We ran HSE06+D3 on 1T-hafnium diselenide (+4.5% shear deformation between [1-100] and [0001]) and found that its mean nearest-neighbor separation is 2.659 Å, its minimum first-shell distance around Se is 2.659 Å and its maximum first-shell Se–neighbour separation r_max is 2.661 Å.
We ran DFT-PBEsol on ZrAl2Ga (space group I4/mmm) (remark: without LO-TO splitting) and found that its highest-frequency Γ mode without LO–TO splitting is 305 cm^-1.